## monoclinic RuMoWTiO8 (space group No. 6)
PET-OMat-S (machine-learned potential) results
remark: doubtful: it relaxed to a cell whose proportions differ from the given one's by over 8%
cell volume per atom: 11.5 A^3/atom

## rhombohedral Li2NbSbO6 (space group No. 148)
SevenNet-l3i5 (machine-learned potential) results
K0: 143 GPa

## rhombohedral sodium yttrium fluoride (space group No. 166)
PET-MAD-S 1.6 (machine-learned potential) results
cell volume per atom: 13.8 A^3/atom

## hexagonal NbVW2S4Se4 (space group No. 187)
MACE-MPA-0 (machine-learned potential) results
remark: doubtful: it includes the strain energy of another functional's geometry
E_form: -0.71 eV per atom